| formula | case | method | remark | harmonic wavenumber [cm-1] |
|---|---|---|---|---|
| Q³ α-cristobalite SiO2(101) surface (4.9 SiOH nm⁻²) | band of the bend of OH bonded to Si (mixed with the Si-O stretch of OH bonded to Si; bend of CH bonded to two C and Hf; one mode per cell) at the reacting site after the step O-H* + HfCp2Me2 → O-Hf(C5H5)2Me* + CH4, 1.6 nm² per periodic cell | rev-vdW-DF2 | such values missed their lab check in r2SCAN+rVV10; the product may have lower forms | 895 |